First-principles data

- one He atom on free-standing monolayer 1H-MoTe2 with one Te vacancy in the upper face, at the transition state for passing through: r2SCAN+rVV10 height h relative to the sheet's mid-plane (positive above) -1.05 Å, lateral separation from the defect centre 2.05 Å, QTAIM charge of He -0.13 e, shortest distance between the guest He and the Mo atoms of the sheet 2.39 Å, shortest distance between the guest He and the Te atoms of the sheet 2.37 Å, rim widening, average in-plane displacement of the nearest Mo atoms away from the permeant 0.20 Å
- α-cristobalite SiO2(101) with single silanols (one OH per surface Si) at 4.9 per nm², reaction O-Ga(NMe2)2* + H → O-Ga(NMe2)(NMeCH2)* + H2 (hydrogen abstraction by a radical; following O-H* + Ga(NMe2)3 → O-Ga(NMe2)2* + HNMe2; the grafted Ga is bonded to one O and one OH of the surface), 1.63 nm² cell: ωB97M-V//r2SCAN+rVV10 (remark: not checked against measurements; includes a rearrangement after desorption) Ea,overall incl. desorption (largest energy increase from any state to a later one) 0.25 eV
- hydroxylated monoclinic HfO2(-111), with 2.3 terminal OH and 2.3 bridging OH per nm², reaction O-H* + O-SiH2(NEt2)* → (O)2SiH2* + HNEt2 (later ligand exchange; following O-H* + SiH2(NEt2)2 → O-SiH2(NEt2)* + HNEt2; the grafted Si is bonded to one O of the surface), 1.31 nm² cell: HSE06-D3(BJ)//r2SCAN+rVV10 (remark: r2SCAN+rVV10 missed its lab check on barriers; other bonds change too) Ea 0.75 eV, reverse barrier from the adsorbed products 0.25 eV
- isolated W adatom at the A-type step (square microfacet) of Re(0001): transition-state theory on PBEsol with r2SCAN+rVV10's prefactor (remark: the same calculation in r2SCAN+rVV10 missed its lab check on barriers) terrace diffusion hop rate per path at 25 °C 5000 s⁻¹, terrace diffusion hop rate per path at 100 °C 280000 s⁻¹, terrace diffusion hop rate per path at 250 °C 2.8e+07 s⁻¹, terrace diffusion hop rate per path at 400 °C 3.5e+08 s⁻¹
- amorphous phase of In-Ga-Zn-O with 1:1:4 cation stoichiometry, O atom (bonded to 1 In and 3 Zn at 1.96 to 2.19 Å), defect-free, quenched sample 5: HSE06 on r2SCAN geometries (remark: such values missed their lab check; a learned potential made the glass) NQCC C_Q for ¹⁷O -2.08 MHz
- glassy Ga2O3, Ga atom (bonded to 4 O at 1.81 to 1.92 Å), defect-free, quenched sample 5: r2SCAN (remark: such values missed their lab check; a learned potential made the glass; the sign means little, as η is near 1) C_Q (e²qQ/h) of ⁷¹Ga 21.0 MHz, EFG tensor asymmetry 0.93
- Ir(111) slab with a p(2×2) array of O adatoms in threefold fcc positions (¼ monolayer), surface Ir atom (bonded to 9 Ir, and to Cl of the adsorbate; 1.2 Å below the adsorbate-free surface's top heavy atom) beside intact adsorbed SiCl2, coverage 0.98 per nm²: RPBE ΔSCF on r2SCAN+rVV10 geometries (remark: its lab check passed, but had no case like this; a bond of the surface opens) EB(Ir 4f7/2) (EF = 0, calibrated to one experimental line) 60.43 eV, Ir 4f7/2 BE shift from the substrate signal -0.38 eV
- hydrogen outdiffusion at the copper (100) surface, the most weakly bound atom of an adsorbed layer of 10.2 H atoms/nm² (6 per cell), with the others left on the surface, from its most stable site up to 2.15 Å deep to that on the surface: BEEF-vdW on rescaled rev-vdW-DF2 geometries (remark: not checked against measurements; a host atom moved far off its site; metastable, as a structure with another adatom moved lies lower; the saddle leads to a state with another adatom moved) ZPE-uncorrected overall barrier 0.00 eV
- aqueous complexation of [CrO2(OH)2] by C2H2O4 to produce [CrO2(C2O4)(H2O)2], ligand, in any protonation state: oxalate: r2SCAN-D4/SMD//B3LYP-D4 with 12 explicit outer waters (remark: not checked against measurements, and ωB97M-V/SMD's mean absolute error on binding constants is 2.5 log units; a species often fell apart among outer waters; a species may have a lower form) logarithmic equilibrium constant log K at 25 °C -4.4
- gaseous Mn(CF3)(CO)4, name: tetracarbonyl(trifluoromethyl)manganese: ωB97M-V//ωB97X-D3(BJ) (remark: not checked against measurements) vertical ionization energy 8.85 eV, anion VDE 2.82 eV
- monoclinic zirconium oxide, point defect Sn(Zr), net spin 0 μB at charge 0 and 1 μB at charge -1: r2SCAN (remark: one charge is never the lowest (negative U); the host also self-traps holes; such barriers missed their lab check, and real ones can be far lower) classical barrier for hole capture at charge state -1 (configuration-coordinate diagram) 1.81 eV
- the gas-phase protolysis Sc(CH3O)Cl2 + CH3OH → Sc(CH3O)2Cl + HCl: collision-limit rate theory on ωB97M-V//ωB97X-D3(BJ) (remark: this method missed its lab check on rates; no saddle was found, and the real rate may be far lower; the pair may be trapped as a complex) log10 k∞ at 100 °C (upper limit, k∞ in cm³ molecule⁻¹ s⁻¹) -14.0, log10 k∞ at 200 °C (upper limit, k∞ in cm³ molecule⁻¹ s⁻¹) -13.1, log10 k∞ at 300 °C (upper limit, k∞ in cm³ molecule⁻¹ s⁻¹) -12.6, log10 k∞ at 400 °C (upper limit, k∞ in cm³ molecule⁻¹ s⁻¹) -12.2
- EtSH adsorbed on fluorinated bixbyite Y2O3(111), with 9.3 F per nm², coverage 0.52 per nm², intact: r2SCAN+rVV10 (remark: one of several forms of this termination) shortest S(adsorbate)-Y(surface) bond length 2.98 Å, maximum change in S–C bond length upon adsorption 0.014 Å
- 2H-aluminium nitride, N(i)-N(i) pair, charge -1, spin 1/2, about C1 symmetry, nucleus: N with 4 Al at 1.84 to 2.00 Å, 2.32 Å from the atom with the most spin: PBEsol on HSE06 geometries ¹⁴N isotropic hyperfine coupling constant 24.3 MHz, ¹⁴N anisotropic hyperfine constant b (A∥ = a + 2b) 5.29 MHz, quadrupolar coupling constant CQ for nitrogen-14 0.52 MHz, Voronoi atomic spin population ρ 0.107 electrons
- the reaction MoO2(acac)2* → MoO2(CH3C(O)CC(CH3)O)(acac)* + H* on Mo(110) precovered with 14.3 Zn per nm², 1.75 nm² cell, acac: acetylacetonate: harmonic transition-state theory on rev-vdW-DF2 (remark: this method missed its lab check on clean surfaces' barriers; may be too fast, as any rise to the separated fragments isn't counted) log10 kf(200 °C) in s⁻¹ -7.5, log10 kf(300 °C) in s⁻¹ -3.9, log10 kf(400 °C) in s⁻¹ -1.5, reactive sticking coefficient at 300 °C (log10) -8.6
- gaseous CoCl2(NH2), name: amidodichlorocobalt: G0W0@ωB97X-D3(BJ)//ωB97X-D3(BJ) (remark: not checked against measurements) IE of occupied level 7, numbered from the top with degenerate levels merged 11.5 eV, IE of occupied level 8, numbered from the top with degenerate levels merged 11.5 eV, IE of occupied level 9, numbered from the top with degenerate levels merged 11.7 eV, IE of occupied level 10, numbered from the top with degenerate levels merged 12.2 eV, IE of occupied level 11, numbered from the top with degenerate levels merged 12.3 eV, IE of occupied level 12, numbered from the top with degenerate levels merged 12.6 eV
- GeO2 with an amorphous structure, one HF molecule, at one cell's bottleneck, centred 3.02 Å from the nearest atom of the undisturbed glass, closest contact H to O 2.35 Å: transition-state theory on r2SCAN+rVV10 (remark: not checked against measurements; a learned potential made the glass; may hold only below about 10^1 Pa; a lower path may be missing; uncertain by an order of magnitude or more; a real film may be far more permeable) log_10 of the 25 °C dilute-gas permeability through that cell, expressed in mol s⁻¹ m⁻¹ Pa⁻¹ -8.9
- a-InZnO (In:Zn = 5:1), O atom (bonded to 3 In at 2.03 to 2.09 Å), defect-free, quenched sample 7: HSE06 on r2SCAN geometries (remark: such values missed their lab check; a learned potential made the glass) NQCC C_Q for ¹⁷O 5.51 MHz
- surface step W(CH3)6* → W(CH3)5* + CH3* on Si-terminated tetragonal WSi2(112) with a preadsorbed Si coverage of 14.5 nm⁻², 1.24 nm² cell: RPBE//rev-vdW-DF2 (remark: an adsorbed state may be short-lived; the search may have missed a lower arrangement of the layer; the reactant is unbound in this method, so this means little) activation energy from the adsorbed reactant 0.05 eV
- AbBcA BaCcB to AbBcA CbAaC sliding transition in a bilayer of α-In2Se3-type In2S3 with the fourfold sides outward, at +2% biaxial strain, sites lettered from the bottom, anions in capitals: rev-vdW-DF2 (remark: not checked against measurements; this method probably binds layers somewhat too strongly; a change to the β form may be easier than sliding) energy barrier to lateral sliding of the layers 25.99 meV per unit cell, interlayer sliding barrier per unit area 1.906 meV/Å²
- clean Si-Co-Si trilayer-terminated CoSi2(111), I atom (bonded to Hf, and to Co and Si of the surface; one of 2 alike) of intact adsorbed HfI4, coverage 0.91 per nm²: r2SCAN+rVV10 (remark: at best metastable, as a reacted form is lower) I–Hf bond length 3.11 Å, interatomic distance of the I-Co bond (adsorbate to substrate) 2.69 Å, interatomic distance of the I-Si bond (adsorbate to substrate) 2.78 Å, height along the surface normal, measured from the adsorbate-free slab's topmost heavy atom 2.1 Å
- nickel interstitial in amorphous SiBCN with 8% hydrogen, charge 0, mean over cells' lowest sites: PBEsol on r2SCAN geometries (remark: not checked against measurements; the glass is a bond-switching model; the guest binds to a flaw of the glass in some cells; the glass settled further in some cells) solution energy referenced to bulk Ni 0.25 eV, insertion energy relative to an isolated Ni atom -5.21 eV
- hydroxylated (0001) surface of wurtzite ZnO with 5.6 bridging OH groups per nm², surface O atom (bonded to Zn, and to Zn of the adsorbate; accepting an H bond from O; 0.7 Å above the adsorbate-free surface's top heavy atom) beside the adsorbed product of the step O-ZnEt* + H2O2 → O-Zn(OEt)* + H2O (earlier: ZnEt2 binds at O-H and loses Et as C2H6), coverage 0.92 per nm²: r2SCAN on r2SCAN+rVV10 geometries (remark: the slab has an unscreened polarization field; the product may have lower forms) ground-state QTAIM charge of O -1.22 e, Bader charge of O with the core hole (hole charge included) -0.75 e
- second TS in the Si-N bond-breaking reaction of the SiCN model cluster Si(CH3)(OH)2-NHSiH3 with H2PO4⁻(aq), 3 further explicit waters, etchant at 1 mol/L, associative path; at this point: Si-N breaks: ωB97M-V/SMD//B3LYP-D4 Wiberg bond order (WBO) of the silicon–nitrogen bond to the leaving group 0.24, IAO partial charge of the central Si 1.76 e, partial charge on the leaving nitrogen from intrinsic atomic orbital analysis -0.96 e
- cuprous iodide (space group F-43m), in tension along [110], other stresses relaxed: r2SCAN (remark: past the first instability in r2SCAN) minimum eigenvalue of the acoustic tensor at 17.5% tensile strain 1.9 GPa
- Si2N2O (space group Cmc21), B on Si's site next to a vacancy of O, in its lowest form at each charge: DD-r2SCAN (remark: not checked against measurements) (+1/0) donor level above the valence band 3.60 eV, rate of change with pressure of ET − EV for the (+1/0) level -4 meV/GPa, pressure coefficient of the energy separation from the (+1/0) level up to the CBM 67 meV/GPa
- single Zn atom adsorbed on Rh(111), unreacted with the surface: RPBE (remark: the same calculation in r2SCAN+rVV10 missed its lab check) energy required to remove the adatom from the surface to vacuum as a free atom 1.24 eV
- initially bare Pd(100), after adsorbing 6.6 Cl per nm², reaction HCl(g) → Cl(surface) + 1/2 H2(g), 1.21 nm² cell: RPBE//r2SCAN+rVV10 (remark: r2SCAN+rVV10 missed its lab check; its electronic state is in doubt; r2SCAN+rVV10's magnetism here may be an artefact) average reaction energy from zero to this coverage -0.29 eV
- H-free amorphous silicon oxycarbide with 9 at.% C (Si42C10O64 model), reaction Si-C + CH3OH → Si-OCH3 + H-C of one molecule with one Si-C bond, at one 2.05 Å bond picked for a low transition state, with the attacked Si bonded to 2 O and 2 C, and the leaving C to 4 Si at angles of 100°, 101° and 113° to the bond: r2SCAN on r2SCAN+rVV10 geometries (remark: the same calculation in r2SCAN+rVV10 missed its lab check on reaction energies; the glass is a bond-switching model) energy of reaction from the separated gas molecule and glass, negative when energetically favored -0.60 eV
- low-density amorphous InGaZnO4 (4.75 g/cm³), Ga atom (bonded to 4 O; 3.93 Å from the defect) at an O vacancy (charge 0; the missing O was bonded to 2 In and 1 Ga; nearest metals Ga at 1.4 Å, In at 2.0 Å, In at 2.0 Å, Ga at 3.1 Å and Zn at 3.1 Å): r2SCAN (remark: such values missed their lab check; a learned potential made the glass) C_Q (e²qQ/h) of ⁷¹Ga 12.9 MHz, EFG tensor asymmetry 0.48
- anatase titanium(IV) oxide (space group I41/amd), point defect Sn(Ti), net spin 1 μB at charge +1 and 0 μB at charge 0: HSE06 (remark: such energies were too low in their lab check) Eem for electron capture at q = +1 (vertical, if radiative) 1.73 eV
- Si (space group Fd-3m), interstitial Cl at the Frank partial of vacancy type, Burgers vector 1/3⟨111⟩, line along ⟨110⟩, fault plane (111), core structure: 5/7 ring, with every atom fourfold, one defect per 15.4 Å of line: r2SCAN (remark: not checked against measurements) charge transition level ε(+1/0) at the dislocation core, relative to the bulk VBM 0.46 eV, (+1/0) transition level above the bulk valence band maximum for the defect in bulk material 0.74 eV